Simulation summary

Q: What does GGA-PBE give for NdFe₅Ga₇ [Imm2, No. 44]?
A: The atomic volume is 14.9 Å^3/atom.

Task: estimate the SevenNet-0 (machine-learned potential) result for PtZnSi2 [P-3m1].
Answer: elastic constant C11 70.06 GPa, elastic constant C12 71.64 GPa, elastic constant C13 52.98 GPa, elastic constant C33 223.8 GPa and elastic constant C44 9.48 GPa

Q: What does GLLB-SC give for a 2D sheet of WMoTe₄?
A: The average electron effective mass is 0.40 m0.

Task: estimate the AM05 result for HfZrGe2O8 [C2/m] (+1.5% uniaxial strain along [010]).
Answer: calculated Eg^dir 1.254 eV

Task: estimate the GGA-PBE result for WO3 [Cmcm] (remark: doubtful).
Answer: directionally averaged hole effective mass (harmonic mean) 1.648 m0

Q: What does SevenNet-l3i5 (machine-learned potential) give for PtNi₂ [I4/mmm, No. 139]?
A: The atomic volume is 12.7 Å^3/atom.

Task: estimate the GGA-PBEsol result for Pb2ZrSnO6 [P4mm].
Answer: average electron effective mass 0.36 m0

Q: What does GGA-PBEsol give for Pb₃ZrSn₂O₉ [Pmm2, No. 25] (+1% (001) biaxial strain, out-of-plane dimension fixed)?
A: The average electron effective mass is 0.38 m0.

Q: What does PET-OMat-S (machine-learned potential) give for TaZr2MoB8 [Pmmm] (remark: without LO-TO splitting)?
A: The top zone-centre optical mode is 773 cm⁻¹.

Task: estimate the PET-OMat-S (machine-learned potential) result for GeHf₅N₈ [I4̄, No. 82] (+2% (001) biaxial strain, out-of-plane dimension fixed).
Answer: E_strained − E_unstrained 8.526 meV per atom and average in-plane stress (σxx + σyy)/2 (tensile > 0) 5.011 GPa

Q: What does MACE-MPA-0 (machine-learned potential) give for Sr₂ZrSnO₆ [P4/mmm, No. 123]?
A: The atomic volume is 14.3 Å^3/atom.

Q: What does GGA-PBEsol give for Ti₃Al₅ [Pmmm, No. 47] (+2% uniaxial strain parallel to [100])?
A: The d_max from Al to its first coordination shell is 2.907 Å and the mean lateral strain ε_lat is -0.539 %.

Task: estimate the PET-OMat-S (machine-learned potential) result for CuZn2InSe4 [I-42m].
Answer: atomic volume 24.5 Å^3/atom

Task: estimate the GGA-PBE result for BaCdSn₂ [Amm2, No. 38].
Answer: E_form -0.29 eV/atom

Task: estimate the GGA-PBEsol result for MnRuPtCo [P4mm, No. 99] (remark: not the ground state).
Answer: E_form 0.03 eV/atom

Q: What does PW91 give for vanadium (V) [Im3̄m, No. 229] (under an applied pressure of 5 GPa)?
A: The DOS within ~0.2 eV of EF is 1.745 states/eV per atom, the mean Fermi velocity ⟨vF⟩ is 4.017 10⁵ m/s, the unscreened plasma energy averaged over polarisation directions is 8.342 eV and the direction-averaged resistivity scaling figure of merit (ρ0λ) is 3.384 10⁻¹⁶ Ω m².
In experiments on V (Im-3m) at ambient pressure, the plasma energy is 5.2 eV.

Task: estimate the r2SCAN+D3(BJ) result for SnPtS₄ [P2/m, No. 10] (lattice parameters set to TiPtS₄ values).
Answer: directionally averaged hole effective mass (harmonic mean) 0.725 m0

Task: estimate the GGA-PBEsol result for ilmenite-type manganese metagermanate [R3̄, No. 148] (-2.4% uniaxial strain parallel to [0001]).
Answer: magnetization M 0.00 μB/atom

Task: estimate the GGA-PBEsol result for ScInAl₂N₄ [P3m1, No. 156] (-2% biaxial strain parallel to (101̄0)).
Answer: E_strained − E_unstrained 8.885 meV per atom and average in-plane stress (σxx + σyy)/2 (tensile > 0) -5.645 GPa

Task: estimate the PBE+U result for Sr₂YFe₄O₈ [Cmmm, No. 65].
Answer: magnetization M 0.07 μB/atom

Q: What does GGA-PBEsol give for LiFeS2 [C2/m] (+3% biaxial strain in the (001) plane)?
A: The d_max from S to its first coordination shell is 2.573 Å and the out-of-plane strain ε⊥ for the (001) orientation is -2.253 %.

Q: What does MS2 give for In2GaAlAs4 [P3m1] (remark: doubtful: it includes the strain energy of another functional's geometry)?
A: The E_form is -0.30 eV/atom.

Q: What does GGA-PBE give for cubic potassium niobium oxide (-2.4% strain along the [111] axis, no transverse cell relaxation)?
A: The average nearest-neighbour interatomic distance is 2.154 Å, the shortest O nearest-neighbour distance is 1.993 Å and the d_max from O to its first coordination shell is 1.993 Å.

Task: estimate the PET-MAD-S 1.6 (machine-learned potential) result for MgSiPAs [R3m].
Answer: atomic volume 22.6 Å^3/atom